DFT results

According to r2SCAN, Na5InBr6 [C2/m] has a band gap E_g neglecting spin-orbit coupling (r2SCAN) of 3.50 eV.
According to r2SCAN, tetragonal BaCa2Mg [P4/mmm] has a volume of 42.5 Å³ per atom.
At the r2SCAN level, monoclinic W2Fe3Ir4 [C2/m] shows a mean net atomic charge of W from Bader analysis of 0.98 e, a mean net atomic charge of Fe from Bader analysis of 0.48 e and a mean net atomic charge of Ir from Bader analysis of -0.85 e.
According to r2SCAN, tetragonal Ti4WZn3 [P4/mmm] has a d_NN(Ti–W) of 2.70 Å and a d_NN(Ti–Zn) of 2.72 Å.